DFT results

Crystal & Symmetry & Case & Method & Computed bandgap energy [eV] \\
\hline
PbCd2ZnSe4 & Pm, no. 6 & -1.2% biaxial strain in the (001) plane & GLLB-SC & 1.42 \\
BaAgP & P-6m2 & -1.5% uniaxial strain along [0001] & HSE06 hybrid DFT & 0.75 \\
Si6GeCSn4 & C2 & - & DFT-LDA & 0.00 \\
RuNiCuAl2 & I4mm & - & HSE06 hybrid DFT & 0.00 \\